[r2SCAN meta-GGA] AlIr (Pm-3m), aluminum-on-iridium-site plus iridium monovacancy pair (remark: not checked against measurements): migration volume = 5.1 Å³, Vineyard attempt frequency = 2.1 THz, magnitude of the saddle's imaginary frequency = 2.5 THz
[rev-vdW-DF2//r2SCAN+rVV10] clean Mo(110) surface, reaction GaMe3 → C3H8Ga* + H* (by C-H scission; GaMe3 = trimethylgallium) at a full inhibitor layer of butanethiol (bound by BuSH → C4H9S* + ½ H2; 5.9 per nm²), 1.54 nm² cell (remark: not checked against measurements): reaction energy (from the separated reactants to the adsorbed products) = 1.28 eV
[PBE0-D3(BJ)//ωB97X-D3(BJ)] gaseous IrS3, name: iridium trisulfide (remark: not checked against measurements): vertical electron affinity = 3.18 eV, adiabatic electron affinity = 3.26 eV, anion vertical detachment energy = 3.33 eV
[r2SCAN-D4//ωB97X-D3(BJ)] gas-phase conversion of BCl3 to BCl2SiH3 via silylation by SiH4 with release of HCl (remark: not checked against measurements): reaction enthalpy at 298 K = 93.4 kJ/mol
[transition-state theory on PBE0-D3(BJ)//ωB97M-V with Lindemann falloff] gas-phase reaction Ni(dmap)2 → NiH(dmap) + CH3N(CH3)CH2C(CH3)O, dmap: 1-dimethylamino-2-propoxide (remark: the same calculation in ωB97M-V missed its lab check on main-group rates; the saddle lies below the separated products; a ground state's spin is unsure; the products need a change of spin): log10 of the rate constant in s⁻¹ (300 °C, in 100 Pa of N2) = -0.3
[PBE0-D3(BJ)//ωB97X-D3(BJ)] an intermediate of the gas-phase ligand exchange TiBr4 + Al(CH3)3 → Ti(CH3)Br3 + Al(CH3)2Br, singlet, with both the old and the new bonds (remark: not checked against measurements): enthalpy at 298 K relative to the separated reactants = -35.1 kJ/mol
[RPBE//r2SCAN+rVV10] F-Si(100) surface (2×1, 1 F on each dimer atom), etch step (*Si)2SiF2 + HCl(g) → (*Si)SiClF2 + *SiH (HCl breaking the Si-Si back bond; once the site has reacted with 1 F2), 1.18 nm² cell (remark: r2SCAN+rVV10 missed its lab check on barriers): activation barrier (from the adsorbed state) = 1.72 eV, transition-state energy (relative to the separated reactants) = 1.93 eV, reverse barrier = 2.12 eV, overall barrier (largest rise from any state to a later one) = 1.93 eV
[r2SCAN meta-GGA] Pd3CdO4 (Pm-3n), r2SCAN structure (remark: it has a gap, or nearly one, in some functional, so may be no metal): ballistic conductance per area (across the (001) plane) = 0.0718 ×10¹⁵ S/m², ballistic conductance per area (across the (110) plane) = 0.0745 ×10¹⁵ S/m², ballistic conductance per area (across the (111) plane) = 0.0754 ×10¹⁵ S/m²
[r2SCAN + Boltzmann transport with a constant mean free path] SnGaSr (P6_3/mmc), r2SCAN structure (remark: this method missed its lab check; so anisotropic that a polycrystal's value can lie far from the mean): ordinary weak-field Hall coefficient at 295 K (negative if electron-like) (field along a) = -26.4 ×10⁻¹⁰ m³/C, ordinary weak-field Hall coefficient at 295 K (negative if electron-like) (field along c) = -4.03 ×10⁻¹⁰ m³/C, ordinary weak-field Hall coefficient at 295 K (negative if electron-like) (averaged over directions) = -18.9 ×10⁻¹⁰ m³/C
[scalar-relativistic r2SCAN] isolated neutral Ge–Se diatomic system, lowest electronic state found, relative to the separate atoms (remark: not checked against measurements): interaction energy (0.6 Å apart) = 972.6 eV, interaction energy (0.7 Å apart) = 554.1 eV, interaction energy (0.8 Å apart) = 313.3 eV, interaction energy (0.9 Å apart) = 185.7 eV, interaction energy (1 Å apart) = 114.4 eV, interaction energy (1.1 Å apart) = 71.99 eV
[RPBE//rev-vdW-DF2] C2H2 on Rh(111) (remark: the same calculation in rev-vdW-DF2 missed its lab check on binding energies): harmonic free energy of adsorption at 10 Pa (200 °C) = -0.86 eV, harmonic free energy of adsorption at 10 Pa (300 °C) = -0.61 eV, harmonic free energy of adsorption at 10 Pa (400 °C) = -0.35 eV
[HSE06 hybrid DFT] baddeleyite-type HfO2, oxygen vacancy paired with an oxygen vacancy, in its lowest form at each charge (remark: the supercell may bias an open shell's anisotropy; not checked against measurements): lowest principal value of the elastic dipole (positive if it expands the crystal) (charge -1, Fermi level at the valence band top) = -8.0 eV, middle principal value of the elastic dipole (positive if it expands the crystal) (charge -1, Fermi level at the valence band top) = -5.3 eV, highest principal value of the elastic dipole (positive if it expands the crystal) (charge -1, Fermi level at the valence band top) = 2.5 eV